Compound; System; Functional; Remark; Result
H-covered Si(110); "reaction BH3(g) + H* → BH2* + H2(g) (exchange with a surface group; the two bonds swap partners) at a surface Si atom, 1.25 nm² cell"; RPBE//r2SCAN+rVV10; "not checked against measurements; a higher saddle may lie on the way; no saddle was found"; energy barrier measured from the adsorbed state 0.64 eV
clean Si(001)-(2×1) surface with a nearby As atom in the nearest equivalent top site without a bond to the reaction site; reaction PH3(g) → PH2* + H* (dissociative adsorption) at the two atoms of one dimer (bare Si and bare Si), 2.36 nm² simulation cell; r2SCAN+rVV10; "this method missed its lab check on barriers; the adsorbed state is at another site"; energy barrier measured from the adsorbed state 0.76 eV
NiCl2(10-14); ligand transfer Cl* + HCOOH → HCOO* + HCl, which hands HCOO to a top Ni atom (originally bonded to 5 Cl), 1.44 nm² cell; r2SCAN+rVV10; "this method missed its lab check on barriers; a lower path may exist"; "energy barrier from the adsorbed state 1.11 eV; energy of the transition state relative to the isolated reactants 0.09 eV; reverse barrier height referenced to the adsorbed products 0.03 eV; overall energy barrier, desorption included (largest energy rise from any state to any later state) 1.38 eV"
clean molybdenum (110) surface; "reaction MeSH → SMe* + H* (by S-H scission; MeSH = methanethiol), 1.12 nm² periodic slab model"; rev-vdW-DF2//r2SCAN+rVV10; r2SCAN+rVV10 missed its lab check on barriers; "reaction barrier from the adsorbed state 0.17 eV; apparent barrier (transition state vs. separated reactants) -1.46 eV"
SiO2(101) surface in the α-cristobalite phase with a silanol number of 4.9 OH/nm² (single silanols); "etch step (*O)3Ti(OH) + HF(g) → (*O)3TiF + H2O(g) (HF replacing OH; Ti in place of the reacting Si atom), lateral cell size: 1.63 nm²"; RPBE//r2SCAN+rVV10; "r2SCAN+rVV10 missed its lab check on barriers; a higher saddle may lie on the way; the saddle covers only a later part of the step"; "kinetic barrier from the starting point of the reaction pathway 0.01 eV; E(TS) − E(separated reactants) -0.62 eV; overall activation energy (maximum energy rise from any state to any later state, desorption included) 0.36 eV"
bare AlN(11-20); reaction Zn (adatom) + Al (top layer) → Zn (top layer) + Al (adatom) (an adatom's exchange into the top layer), 1.07 nm² simulation cell; RPBE//r2SCAN+rVV10; not checked against measurements; "activation energy Ea 2.69 eV; reverse activation barrier with an intermediate as starting state 0.38 eV"
clean TiC(100); "reaction SiMe3(NMe2) → C5H14NSi* + H* (by C-H scission; SiMe3(NMe2) = (dimethylamino)trimethylsilane), 1.21 nm² periodic slab model"; RPBE//r2SCAN+rVV10; r2SCAN+rVV10 missed its lab check on barriers; "reaction barrier from the adsorbed state 1.23 eV; apparent barrier (transition state vs. separated reactants) 1.83 eV"
hydroxylated m-HfO2(-111), OH_t = 2.3 nm⁻² and OH_br = 2.3 nm⁻² (t = terminal, br = bridging); reaction O-H* + HfCp(NMe2)3 → O-Hf(C5H5)(NMe2)2* + HNMe2 (first ligand exchange), 1.31 nm² simulation cell; HSE06-D3(BJ)//r2SCAN+rVV10; "r2SCAN+rVV10 missed its lab check on barriers; a barrierless path may exist; a higher saddle may lie on the way; a lower path may exist"; "energy barrier measured from the adsorbed state 0.04 eV; apparent activation energy (TS relative to the separated reactants) -1.46 eV"
bare W(110); "reaction Hf(OiPr)4 → C12H27HfO4* + H* (by C-H scission; Hf(OiPr)4 = tetraisopropoxohafnium), 1.48 nm² cell"; r2SCAN+rVV10; this method missed its lab check on barriers; "reaction barrier from the adsorbed state 0.65 eV; apparent barrier (transition state vs. separated reactants) -3.35 eV"
amorphous Si3N4 with 4.3 NH2 and 4.3 NH per nm², carrying the product of N-H* + Mo(NtBu)2(NMe2)2 → N-Mo(NtBu)2(NMe2)* + HNMe2; reaction Mo(NtBu)2(NMe2)* + H2 → MoH(NtBu)(NHtBu)(NMe2)*, 2.33 nm² periodic slab model; HSE06-D3(BJ)//r2SCAN+rVV10; "not checked against measurements; its edge-sharing tetrahedra may be unusually reactive; one patch of a glass that a learned potential made; the slab has a lower form"; "reaction barrier from the adsorbed state 1.26 eV; apparent barrier (transition state vs. separated reactants) 1.16 eV; reaction energy with the products still adsorbed, referenced to the separated reactants 0.19 eV"
otherwise pristine InP(001)-2×4 in the mixed-dimer model; reaction H* + H* → H2(g) (recombinative desorption) at the two atoms of one dimer (In-H and P-H), 2.77 nm² simulation cell; RPBE//r2SCAN+rVV10; r2SCAN+rVV10 missed its lab check on barriers; "activation energy Ea 1.32 eV; Eb,rev referenced to the adsorbed products 1.19 eV"
a-TiO2 (4.1 OH/nm²); reaction O-H* + Ru(C6H6)(chd) → O-Ru(chd)(C6H6·H)* (Ru(C6H6)(chd) = (benzene)(1,3-cyclohexadiene)ruthenium), 1.46 nm² periodic slab model; rev-vdW-DF2//r2SCAN+rVV10; "r2SCAN+rVV10 missed its lab check on barriers; a lower path may exist; one patch of a glass that a learned potential made"; "reaction barrier from the adsorbed state 1.29 eV; apparent barrier (transition state vs. separated reactants) 0.32 eV"
H-covered Si(001)-2×1, with one Ga atom in the nearest like top site that isn't bonded to the site; reaction H* + H* → H2(g) (recombinative desorption) at neighbouring atoms of two dimers in one row (Si-H and Si-H), no H on Ga, 2.36 nm² cell; HSE06-D3(BJ)//r2SCAN+rVV10; r2SCAN+rVV10 missed its lab check on barriers; "activation energy Ea 2.29 eV; Eb,rev referenced to the adsorbed products 0.05 eV; overall activation energy, largest rise from any state to a later one, with desorption included 2.32 eV"
otherwise Cl-covered Si(001)-2×1; "reaction C2H2(g) → C2H2* (addition to dangling bonds; one C atom bonds to each site) at the two atoms of one dimer (bare Ge and bare Ge), 2.36 nm² cell"; ωB97M-V//r2SCAN+rVV10; r2SCAN+rVV10 missed its lab check on barriers; "energy barrier measured from the adsorbed state 0.45 eV; apparent activation energy (TS relative to the separated reactants) -0.36 eV; energy barrier of the reverse step 1.87 eV"
bare GaN(10-10); "reaction N2H4(g) → N2H3* + H* (dissociative adsorption; N2H3 goes to the Ga atom and H to the N atom) at two bonded surface atoms (bare Ga and bare N), 1.32 nm² simulation cell"; RPBE//r2SCAN+rVV10; r2SCAN+rVV10 missed its lab check on barriers; "energy barrier measured from the adsorbed state 0.62 eV; apparent activation energy (TS relative to the separated reactants) -0.61 eV; energy barrier of the reverse step 1.56 eV"
monolayer h-BN; reaction HfCl4 → HfCl3* + Cl* (dissociative adsorption), computational cell spanning 1.35 nm^2; rev-vdW-DF2//r2SCAN+rVV10; "r2SCAN+rVV10 missed its lab check on barriers; the saddle may be that of another motion"; "reaction barrier with respect to the adsorbed initial state 2.56 eV; ΔE‡ relative to separated reactants 2.16 eV; Ea (reverse) 0.16 eV; overall ΔE‡ (greatest rise from any state to any that follows it) 2.56 eV"